Crystal; Symmetry; Functional; Result
AlCuS4Zn2; I-42m, No. 121; HSE06; computed smallest direct band-gap energy E_g,dir 3.09 eV
K8Gd8O13N3H3; R-3m; r2SCAN; "mass density 5.50 g/cc; energy relative to the most stable decomposition products 34 meV atom⁻¹; E_coh per atom 5.14 eV/atom"
Bi2NiO6; P321; r²SCAN+U; computed band gap 0.22 eV
Pd16Ta3Ti9; P4/mmm, No. 123; r2SCAN; "energy relative to the most stable decomposition products 24 meV atom⁻¹; electronic density of states at the Fermi level N(E_F) 0.72 per eV per atom"